DFT results

[r²SCAN+rVV10] NaTl-type LiGa(111)/CsCl-type ThTe(110) interface: work of separation = 1.23 J/m², shortest distance across = 2.61 Å, contact potential = 0.58 eV